Calculated properties

Tl₂InTaS₂ in R3m / r²SCAN+rVV10 / E_form -0.64 eV per atom
RbTlIn₂Se₄ in P4/nbm, temperature: 600, bands: hse06, carriers: electrons, doping: 19 / perturbation theory (r²SCAN) / high-frequency dielectric constant ε∞ used in the AMSET calculation 6.6
TiNbV₃Mo in R3m / DFT-PBEsol / total magnetic moment per atom 0.00 μB per atom
Y₂VO₅ in Pnma, temperature: 300 / Boltzmann equation in r²SCAN (remark: without scattering by spins) / direction-averaged lattice contribution to the thermal conductivity at 300 K from Boltzmann transport theory at the r2SCAN level 8.01 W/(m·K) / minimum over directions of the r2SCAN lattice thermal conductivity (LTC) at 300 K 6.10 W/(m·K) / anisotropy factor κ_lat(max)/κ_lat(min) at T = 300 K from the BTE with the r2SCAN meta-GGA 1.82
Co₄Al₂O₉ in P3̄c1, temperature: 300 / DFT-HSE06 / κL along the highest-κL direction (BTE, HSE06, 300 K) 57.85 W/(m·K) / directionally averaged lattice thermal conductivity κL of the isotopically pure crystal at 300 K from the HSE06 phonon BTE 56.59 W/(m·K) / relative contribution of four-phonon processes to the scattering of heat-carrying modes at 300 K, from the Boltzmann transport equation with HSE06 1.3 % / κ-weighted median phonon MFP (HSE06, BTE, 300 K) 157.1 nm / a-axis lattice thermal conductivity at 300 K (BTE, HSE06) 54.84 W/(m·K) / lattice thermal conductivity along the b axis at 300 K from the Boltzmann transport equation with HSE06 54.84 W/(m·K)
Zn₂NiSeO₆ in C2/c / r²SCAN+U / volume per atom 10.5 A^3/atom
Zn₅Ni₂O₉ in I4₁/acd, temperature: 300 / Boltzmann equation in r²SCAN+U / mean phonon Γ/ω (r2SCAN+U, 300 K) 3.4 % / off-diagonal share of the phonon thermal conductivity at 300 K (Hubbard-corrected r2SCAN) 26 %
TlGeO₃ in Pm3̄m / r²SCAN+rVV10 / mass density 9.87 g/cm³ / E_compound − E_competing phases 278 meV/atom / cohesive energy 4.16 eV per atom / DOS at the Fermi level 0.27 per eV per atom
Pt₂OS in P4̄m2 / DFT-r2SCAN / volume per atom 15.5 A^3/atom
BaSrAg₂O₄(1 0 1) slab in P4/mmm / DFT-r2SCAN / γ_surf 0.84 J/m2
Fe₂Ga₃N₅ in Cmc2₁, temperature: 300 / Boltzmann equation in r²SCAN / mean phonon Γ/ω at 300 K (r2SCAN BTE) 0.26 % / fractional contribution of intermode tunnelling to κph at T = 300 K from the phonon Boltzmann equation in r2SCAN 0.48 %
Ni₂(SeO₃)Cl₂ in Pnma / r²SCAN+U / largest atom-resolved magnetic moment 1.67 μ_B / saturation magnetization 0.00 T / energy of the lowest non-ferromagnetic order relative to the ferromagnetic state -11 meV per magnetic atom
LuVWO6 in Pna21 / r²SCAN+U / bulk modulus B0 181 GPa
Cs₃KRe₂N₆ in Aem2 / DFT-r2SCAN / E_form -0.48 eV per atom
PbHfS3 in Cmcm, wavelength: 589 / HSE06 with independent particles, at long wavelengths / long-wavelength refractive index (HSE06-IPA) 2.92 / long-wavelength birefringence in the independent-particle approximation with HSE06 bands 0.094
In₄O₅(NO₃)₂ in C2/c, carriers: electrons / DFT-HSE06 / smallest HSE06 direct gap between the first and second conduction bands near the band edge 1.71 eV / smallest vertical energy difference, up to 5 eV, between the electron band and the next band near the conduction band edge in HSE06 1.71 eV / HSE06 limited electron DOS mass 0.51 m_0